Computed values

Compound	System	Functional	Remark	Standard reduction potential vs SHE [V]
the aqueous half-reaction [WO2Cl(OH)2(H2O)]⁻ + e⁻ ⇌ [WOCl(OH)4]²⁻	-	r2SCAN-D4/SMD//B3LYP-D4 with 12 explicit outer waters	the method's mean absolute error on like measurements is 0.30 V	-1.20
aqueous redox couple [Cu(C$_2$H$_3$O$_3$)(H$_2$O)$_4$]⁺/[Cu(C$_2$H$_3$O$_3$)(H$_2$O)], written as [Cu(C$_2$H$_3$O$_3$)(H$_2$O)$_4$]⁺ + e⁻ ⇌ [Cu(C$_2$H$_3$O$_3$)(H$_2$O)] + 3 H$_2$O	ligand, in any protonation state: glycolate	ωB97M-V/SMD//B3LYP-D4 with 12 explicit outer waters	the method's mean absolute error on like measurements is 0.19 V	-0.08